First-principles data

We ran PBEsol on Al2TlAsO6 [P312, No. 149] and found that its PBEsol thermal expansion mode cancellation ratio −α_neg/α_pos at 300 K is 0.0 %. When MgK2F4 [I4/mmm, No. 139] is calculated with PBEsol, the PBEsol thermal expansion mode cancellation ratio −α_neg/α_pos at 300 K is 0.0 %. We ran PBEsol on TlNaSe2 [I4/mcm, No. 140] and found that its PBEsol thermal expansion mode cancellation ratio −α_neg/α_pos at 300 K is 1 %.